orthorhombic OsSi2 in Cmce, orthorhombic, temperature: 300 by Boltzmann equation in r²SCAN => lattice thermal conductivity (κ_xx + κ_yy + κ_zz)/3 at room temperature in r2SCAN 20.5 W/mK, r2SCAN BTE phonon thermal conductivity κ_ph in the direction of poorest heat conduction at room temperature 19.38 W/mK, anisotropy factor κ_lat(max)/κ_lat(min) at room temperature from the BTE with the r2SCAN meta-GGA 1.10, average phonon broadening relative to mode frequency at room temperature from the BTE with the r2SCAN functional 0.51 %, ratio of coherence conductivity κ_c to total lattice thermal conductivity κ_L at room temperature (BTE with the r2SCAN functional) 1.88 %